Calculated properties

## cubic Y2O3 [Ia-3], C replacing O (C_{O})
DD-RSH-CAM results
remark: a further charge may be stable
highest stable charge: 4 e
lowest stable charge: -2 e

## low-density a-InGaZnO4 model with ρ = 5.24 g·cm⁻³, O atom (bonded to 2 In and 2 Zn at 1.92 to 2.42 Å), defect-free, melt-quenched sample 1
r²SCAN results
remark: such values missed their lab check; a learned potential made the glass
quadrupole coupling C_Q of ¹⁷O: -3.23 MHz
field-gradient asymmetry η: 0.86

## bare m-HfO2(001) surface, ordered monolayer of the phosphonic acid C6H7O3P (R-PO(OH)2 → RPO3H* + H*, R = phenyl, H* on a surface anion), 2.53 molecules/nm², 2 per cell
rev-vdW-DF2 results
remark: this kind of calculation missed its lab check; such changes were mostly too negative; protons moved, so the layer isn't quite the equation's product; includes a rearrangement of the surface
change in work function on coating (the step in the vacuum level, with no band bending): -2.33 eV

## Cl_i defect in amorphous In-Ga-Zn oxide, cation ratio In:Ga:Zn = 10:1:1, at a site where it rests at charge -1 as a chloride ion, with Cl bonded to In at 2.59 Å, In at 2.82 Å, In at 2.86 Å, In at 2.91 Å, Fermi level at the conduction band minimum, against ½Cl2
HSE06 (relaxed in HSE06) results
remark: a learned potential made the glass; not checked against measurements; one site in one model
formation energy (charge -1): 0.35 eV